{"formula": "a-SiO₂ with an OH site density of 4.1 sites/nm²", "case": "reaction [C4H12NSi]* + RuCpEt(CO)2 → [C4H12NSi]Ru(C5H5)Et(CO)* + CO (RuCpEt(CO)2 = dicarbonyl(cyclopentadienyl)(ethyl)ruthenium) at a full inhibitor layer of bis(dimethylamino)dimethylsilane (bound by SiMe2(NMe2)2 + H* → SiC4H12N* + C2H7N; 2.1 per nm²), supercell area of 1.45 nm²", "xc": "ωB97M-V//r²SCAN+rVV10", "remark": "not checked against measurements; from a constrained structure, not a true saddle; one patch of a glass that a learned potential made; the slab has a lower form", "transition-state energy (relative to the separated reactants) [eV]": 1.67, "activation barrier (from the adsorbed state) [eV]": 2.50}
{"formula": "rutile SnO₂(110), hydroxylated (terminal OH: 4.7 nm⁻², bridging OH: 4.7 nm⁻²)", "case": "reaction O-H* + Hf(NMe2)4 → O-Hf(NMe2)3* + HNMe2 (Hf(NMe2)4 = tetrakis(dimethylamido)hafnium) at a full inhibitor layer of (dimethylamino)trimethylsilane (bound by SiMe3(NMe2) + H* → SiC3H9* + C2H7N; 2.3 per nm²), supercell area of 1.29 nm²", "xc": "HSE06-D3(BJ)//r²SCAN+rVV10", "remark": "not checked against measurements; from a constrained structure, not a true saddle; may be too low, as electrons probably enter the slab's coarsely sampled conduction band; sensitive to the slab's thickness", "transition-state energy (relative to the separated reactants) [eV]": 1.79, "activation barrier (from the adsorbed state) [eV]": 2.41}
{"formula": "TiN(111), with a full layer of O in the places of the next N, and H on one O in three", "case": "reaction O-[C6H11]* + Hf(NMe2)4 → O-Hf(NMe2)3* + [C6H11]NMe2 (Hf(NMe2)4 = tetrakis(dimethylamido)hafnium) at a full inhibitor layer of 3-hexyne (bound by hexyne + H* → C6H11*; 3.1 per nm²), less one molecule per cell,, 1.62 nm² cell", "xc": "rev-vdW-DF2//r²SCAN+rVV10", "remark": "not checked against measurements; a surface atom is drawn up, over an unknown barrier; from a constrained structure, not a true saddle; other bonds change too", "transition-state energy (relative to the separated reactants) [eV]": 3.00, "activation barrier (from the adsorbed state) [eV]": 3.54}
{"formula": "monoclinic HfO₂(001) (aminated, bridging NH₂: 3.8 nm⁻², bridging OH: 3.8 nm⁻²)", "case": "reaction N-H* + HfCl4 → N-HfCl3* + HCl at a full inhibitor layer of aniline (bound by aniline + NH2* → C6H6N* + NH3; 3.8 per nm²), less one molecule per cell,, supercell area of 1.06 nm²", "xc": "HSE06-D3(BJ)//r²SCAN+rVV10", "remark": "not checked against measurements; the slab has a lower form", "transition-state energy (relative to the separated reactants) [eV]": -0.83, "activation barrier (from the adsorbed state) [eV]": 1.40, "shift of the transition-state energy by the inhibitor (inhibited less uninhibited surface, each at its best site) [eV]": 0.35, "reaction energy (from the separated reactants to the adsorbed products) [eV]": -1.30, "reaction energy (from the separated reactants to the separated products) [eV]": -0.92}
{"formula": "a-Al₂O₃ with an OH site density of 7.2 sites/nm²", "case": "reaction [C2H3O2]* + MoO2(acac)2 → acac* + [C2H3O2]MoO2(acac)* (MoO2(acac)2 = bis(acetylacetonato)dioxomolybdenum) at a full inhibitor layer of acetic acid (bound by AcOH + OH* → C2H3O2* + H2O; 5.4 per nm²), less one molecule per cell,, supercell area of 1.11 nm²", "xc": "optB88-vdW//r²SCAN+rVV10", "remark": "not checked against measurements; from a constrained structure, not a true saddle; one patch of a glass that a learned potential made; the reference layer relaxed to a lower form; the slab has a lower form", "transition-state energy (relative to the separated reactants) [eV]": 0.92, "activation barrier (from the adsorbed state) [eV]": 2.38}
{"formula": "clean Mo(110)", "case": "reaction [C12H28NSi]* + Mo(CO)6 → [C12H28NSi]Mo(CO)5* + CO at a full inhibitor layer of (dimethylamino)dimethyl(octyl)silane (bound by SiMe2(nOct)(NMe2) → SiC12H28N* + ½ H2; 2.6 per nm²), supercell area of 1.54 nm²", "xc": "r²SCAN+rVV10", "remark": "not checked against measurements; from a constrained structure, not a true saddle", "transition-state energy (relative to the separated reactants) [eV]": 1.19, "activation barrier (from the adsorbed state) [eV]": 1.74}
{"formula": "bare Cu(111)", "case": "reaction Ru(tmm)(CO)3 → Ru(tmm)(CO)2* + CO* (Ru(tmm)(CO)3 = tricarbonyl(trimethylenemethane)ruthenium) at a full inhibitor layer of butanoic acid (bound by nPrCOOH → C4H7O2* + ½ H2; 6.1 per nm²), 1.48 nm² cell", "xc": "optB88-vdW//r²SCAN+rVV10", "remark": "not checked against measurements; a higher saddle may lie on the way; a surface atom is drawn up, over an unknown barrier; an unconfirmed saddle; the inhibitors move aside, over an unknown barrier", "transition-state energy (relative to the separated reactants) [eV]": 2.27, "activation barrier (from the adsorbed state) [eV]": 2.81, "shift of the transition-state energy by the inhibitor (inhibited less uninhibited surface, each at its best site) [eV]": 2.31}
{"formula": "bare Ru(0001)", "case": "reaction Ir(MeCp)(chd) → Ir(MeCp)* + chd* (Ir(MeCp)(chd) = (1,3-cyclohexadiene)(methylcyclopentadienyl)iridium), 1.01 nm² cell", "xc": "RPBE//r²SCAN+rVV10", "remark": "r2SCAN+rVV10 missed its lab check on barriers; crowded by its periodic images; the saddle covers only part of the step", "transition-state energy (relative to the separated reactants) [eV]": 0.92}
{"formula": "monoclinic ZrO₂(-111), hydroxylated (4.5 bridging OH per nm²)", "case": "reaction [C2H5O]* + Ru(tmm)(CO)3 → [C2H5O]Ru(tmm)(CO)2* + CO (Ru(tmm)(CO)3 = tricarbonyl(trimethylenemethane)ruthenium) at a full inhibitor layer of ethanol (bound by EtOH + OH* → C2H5O* + H2O; 4.5 per nm²), supercell area of 1.33 nm²", "xc": "r²SCAN+rVV10", "remark": "not checked against measurements; an unconfirmed saddle", "transition-state energy (relative to the separated reactants) [eV]": 1.76, "activation barrier (from the adsorbed state) [eV]": 2.30}
{"formula": "pristine (110) surface of NiAl", "case": "reaction [C4H9S]* + HfCl4 → Cl* + [C4H9S]HfCl3 at a full inhibitor layer of butanethiol (bound by BuSH → C4H9S* + ½ H2; 6.5 per nm²), supercell area of 0.92 nm²", "xc": "r²SCAN+rVV10", "remark": "not checked against measurements; a higher saddle may lie on the way; an inhibitor lifts off the surface, over an unknown barrier; an unconfirmed saddle", "transition-state energy (relative to the separated reactants) [eV]": 1.19, "activation barrier (from the adsorbed state) [eV]": 1.51}
{"formula": "clean W(110)", "case": "reaction [C6H6N]* + WF6 → F* + [C6H6N]WF5* at a full inhibitor layer of aniline (bound by aniline → C6H6N* + ½ H2; 2.7 per nm²), supercell area of 1.48 nm²", "xc": "optB88-vdW//r²SCAN+rVV10", "remark": "not checked against measurements; from a constrained structure, not a true saddle", "transition-state energy (relative to the separated reactants) [eV]": 0.01}
{"formula": "amorphous Si3N4 with 4.3 NH2 and 4.3 NH per nm², carrying the product of N-H* + MoCp2H2 → N-MoH2(C5H5)* + CpH", "case": "reaction MoH2(C5H5)* + H2 → MoH3(C5H5)* + H* (with that H on an atom that held the fragment), 1.16 nm² cell", "xc": "optB88-vdW//r²SCAN+rVV10", "remark": "not checked against measurements; its edge-sharing tetrahedra may be unusually reactive; one patch of a glass that a learned potential made; the slab has a lower form", "transition-state energy (relative to the separated reactants) [eV]": 0.63, "reaction energy (from the separated reactants to the adsorbed products) [eV]": -0.01}
{"formula": "clean Pt(111)", "case": "reaction Ru(acac)2(CO)2 → Ru(acac)2(CO)* + CO* (Ru(acac)2(CO)2 = bis(acetylacetonato)dicarbonylruthenium), supercell area of 1.67 nm²", "xc": "rev-vdW-DF2//r²SCAN+rVV10", "remark": "r2SCAN+rVV10 missed its lab check on barriers; its electronic state is in doubt", "transition-state energy (relative to the separated reactants) [eV]": -1.47}
{"formula": "bare Pnma-NiSi(010) (b < a, c)", "case": "reaction RuCp2 → C10H9Ru* + H* (by C-H scission; RuCp2 = bis(cyclopentadienyl)ruthenium), supercell area of 1.13 nm²", "xc": "r²SCAN+rVV10", "remark": "this method missed its lab check on barriers; a higher saddle may lie on the way; crowded by its periodic images; the slab has a lower form", "transition-state energy (relative to the separated reactants) [eV]": -0.79}
{"formula": "Mo native oxide, modeled as a-MoO₃ with 4.1 OH/nm²", "case": "reaction Hf(NMe2)4 → Hf(NMe2)3* + NMe2* (Hf(NMe2)4 = tetrakis(dimethylamido)hafnium) at a full inhibitor layer of 3-hexyne (bound by hexyne + H* → C6H11*; 2.7 per nm²), less one molecule per cell,, supercell area of 1.46 nm²", "xc": "r²SCAN+rVV10", "remark": "not checked against measurements; a surface atom is drawn up, over an unknown barrier; from a constrained structure, not a true saddle; one patch of a glass that a learned potential made", "transition-state energy (relative to the separated reactants) [eV]": -1.10, "shift of the transition-state energy by the inhibitor (inhibited less uninhibited surface, each at its best site) [eV]": 0.16}
{"formula": "wurtzite CoO(0001) with 5.7 bridging OH per nm² (a model of cobalt's native oxide)", "case": "reaction [C6H5N]H* + MoO2Cl2 → [C6H5N]MoOCl2(OH)* at a full inhibitor layer of aniline (bound by aniline + OH* → C6H6N* + H2O; 3.6 per nm²), 1.40 nm² cell", "xc": "optB88-vdW//r²SCAN+rVV10", "remark": "not checked against measurements; an unconfirmed saddle; its electronic state is in doubt; this method nearly closes the oxide's gap", "transition-state energy (relative to the separated reactants) [eV]": 0.32, "activation barrier (from the adsorbed state) [eV]": 2.42}